DFT results

crystal  space group  case  functional  remark  ¹³⁹La Fermi contact hyperfine coupling [MHz]  lanthanum-139 axial hyperfine parameter b (with A∥ = a + 2b) [MHz]
hexagonal La2O3  P-3m1  vacancy of La next to a vacancy of O, charge -2, spin 1/2, on the O site with 4 La at a mean 2.39 Å, about Cs symmetry, nucleus: La with 7 O at 2.37 to 2.73 Å, 6.17 Å from the atom with the most spin  PBEsol on HSE06 geometries  the isotropic part lacks core polarization  30.4  2.15